| crystal | system | theory | remark | log10(rate/s⁻¹) per free site from the gas at 1 Torr, 400 °C | log10(rate/s⁻¹) per free site from the gas at 1 Torr, 600 °C | log10(rate/s⁻¹) per free site from the gas at 1 Torr, 800 °C | log10(rate/s⁻¹) per free site from the gas at 1 Torr, 1000 °C | log10(k/s⁻¹) from the adsorbed state at 400 °C |
|---|---|---|---|---|---|---|---|---|
| H-covered Si(001)-(2×1) with rebonded SB step edges, apart from the reacting sites | reaction SiH4(g) → SiH3* + H* (dissociative adsorption) at two neighbouring rebonded atoms at a step's foot (bare Si and bare Si), lateral cell area of 4.73 nm² | transition-state theory on r2SCAN+rVV10 | this method missed its lab check on barriers | 4.4 | 4.4 | 4.4 | 4.4 | 11.1 |